Computed values

[r²SCAN+rVV10] 2H-VS2 (No. 194), (0001) facet, top layer S, then V: surface relaxation Δz of the outer S atoms (relative to the slab center, outward positive) = 0.00 Å
[r2SCAN] Nd3BeCrS7 (P63), (10-10) surface, ending in Nd over S, S and BeS: surface relaxation Δz of the outer Nd atoms (relative to the slab center, outward positive) = -0.27 Å
[r2SCAN] orthorhombic YScS3 (No. 62), (001) facet, top layer 2 S, then S: surface relaxation Δz of the outer S atoms (relative to the slab center, outward positive) = -0.02 Å
[r2SCAN] Zr6CON (P42nm), (100) surface, ending in 3 Zr over CON: surface relaxation Δz of the outer Zr atoms (relative to the slab center, outward positive) = -0.29 Å
[r²SCAN+rVV10] tetragonal Ba4Hf3S10 (No. 139), (100) facet, top layer Ba4Hf3S10, then Ba4Hf3S10: surface relaxation Δz of the outer Ba atoms (relative to the slab center, outward positive) = -0.43 Å
[r²SCAN+U] inverse spinel NiGa2O4 (No. 91), (100) facet, top layer a half-occupied layer of O, then a half-occupied layer of Ga2O2 and NiGa3O4: surface relaxation Δz of the outer O atoms (relative to the slab center, outward positive) = 0.00 Å
[r2SCAN] tetragonal SmMn2Si2 (No. 139), (101) facet, top layer a half-occupied layer of Sm, then Mn: surface relaxation Δz of the outer Sm atoms (relative to the slab center, outward positive) = -0.27 Å
[r2SCAN] Zn2V2O7 (P-1), (01-1) surface, ending in O over 2 O: surface relaxation Δz of the outer O atoms (relative to the slab center, outward positive) = -0.22 Å
[r2SCAN] tetragonal ZrCr2 (No. 141), (110) facet, top layer a half-occupied layer of Cr, then Zr: surface relaxation Δz of the outer Cr atoms (relative to the slab center, outward positive) = -0.02 Å
[r²SCAN+rVV10] monoclinic C6H6CuN8O4 (No. 14), (001) facet, top layer N (out of ON2), then N, CH, ON (out of ON2) and N: surface relaxation Δz of the outer N atoms (relative to the slab center, outward positive) = -0.12 Å
[r2SCAN] orthorhombic Th3In5 (No. 63), (110) facet, top layer In, then In and 2 Th: surface relaxation Δz of the outer In atoms (relative to the slab center, outward positive) = 0.04 Å
[r2SCAN] orthorhombic AgPdRhO4 (No. 74), (110) facet, top layer a half-occupied layer of Ag, then 2 O: surface relaxation Δz of the outer Ag atoms (relative to the slab center, outward positive) = -0.59 Å
[r²SCAN+rVV10] monoclinic MgAu2F8 (No. 12), (001) facet, top layer AuF4, then Mg: surface relaxation Δz of the outer Au atoms (relative to the slab center, outward positive) = -0.01 Å
[r2SCAN] rhombohedral SrPt2Al (No. 166), (0001) facet, top layer a half-occupied layer of Al, then Sr: surface relaxation Δz of the outer Al atoms (relative to the slab center, outward positive) = -0.35 Å
[r²SCAN+rVV10] tetragonal CdSb2 (No. 98), (110) facet, top layer a half-occupied layer of Cd, then 2 Sb: surface relaxation Δz of the outer Cd atoms (relative to the slab center, outward positive) = -0.87 Å
[r2SCAN] rhombohedral EuBN2 (No. 167), (10-11) facet, top layer a half-occupied layer of N, then BN, Eu, EuBN2, Eu, BN, 2 N and BN: surface relaxation Δz of the outer N atoms (relative to the slab center, outward positive) = -0.30 Å
[r2SCAN] Sc4Zn2InGa (R-3m), (10-11) surface, ending in half a plane of In over Sc: surface relaxation Δz of the outer In atoms (relative to the slab center, outward positive) = -0.09 Å
[r2SCAN] tetragonal FeGe2 (No. 140), (101) facet, top layer Ge, then Fe: surface relaxation Δz of the outer Ge atoms (relative to the slab center, outward positive) = -0.10 Å
[r2SCAN] rhombohedral La2Zn17 (No. 166), (10-11) facet, top layer a half-occupied layer of Zn, then LaZn2: surface relaxation Δz of the outer Zn atoms (relative to the slab center, outward positive) = -0.34 Å
[r2SCAN] orthorhombic Zr3AsN (No. 63), (001) facet, top layer a half-occupied layer of ZrAs, then Zr: surface relaxation Δz of the outer Zr atoms (relative to the slab center, outward positive) = -0.15 Å, surface relaxation Δz of the outer As atoms (relative to the slab center, outward positive) = -0.12 Å
[r²SCAN+rVV10] orthorhombic Ag2FeSnSe4 (No. 31), (110) facet, top layer Sn, then Se: surface relaxation Δz of the outer Sn atoms (relative to the slab center, outward positive) = 0.36 Å
[r2SCAN] cubic YB6 (No. 221), (100) facet, top layer a half-occupied layer of Y, then B: surface relaxation Δz of the outer Y atoms (relative to the slab center, outward positive) = -0.39 Å
[r2SCAN] hexagonal Sc3Rh3GeAs2 (No. 189), (10-10) facet, top layer Sc, then As: surface relaxation Δz of the outer Sc atoms (relative to the slab center, outward positive) = -0.17 Å
[r2SCAN] orthorhombic Nb2C (No. 60), (001) facet, top layer Nb, then C: surface relaxation Δz of the outer Nb atoms (relative to the slab center, outward positive) = -0.33 Å
[r2SCAN] monoclinic Ba2Ir2Ga2B (No. 12), (001) facet, top layer Ba, then Ga: surface relaxation Δz of the outer Ba atoms (relative to the slab center, outward positive) = -0.08 Å
[r2SCAN] monoclinic Na3GaS3 (No. 14), (10-2) facet, top layer Na, then Na and 2 S: surface relaxation Δz of the outer Na atoms (relative to the slab center, outward positive) = -0.21 Å
[r2SCAN] tetragonal MnCo4Ge6 (No. 121), (001) facet, top layer 2 Ge, then 2 Co: surface relaxation Δz of the outer Ge atoms (relative to the slab center, outward positive) = 0.14 Å
[r2SCAN] rhombohedral LaAlO3 (No. 167), (10-14) facet, top layer O, then LaAlO: surface relaxation Δz of the outer O atoms (relative to the slab center, outward positive) = -0.24 Å
[r2SCAN] monoclinic LaCuTeS (No. 14), (011) facet, top layer Te, then La: surface relaxation Δz of the outer Te atoms (relative to the slab center, outward positive) = 0.08 Å
[r2SCAN] A15 V3Pd (Pm-3n), (100) surface, ending in half a plane of V over V2Pd: surface relaxation Δz of the outer V atoms (relative to the slab center, outward positive) = -0.23 Å
[r²SCAN+rVV10] rhombohedral KGaBr4 (No. 161), (11-20) facet, top layer a half-occupied layer of Br, then a half-occupied layer of Br and K: surface relaxation Δz of the outer Br atoms (relative to the slab center, outward positive) = 0.09 Å
[r²SCAN+U] monoclinic Ag2ZnMnO4 (No. 10), (11-1) facet, top layer O, then O and Ag2ZnMn: surface relaxation Δz of the outer O atoms (relative to the slab center, outward positive) = -0.19 Å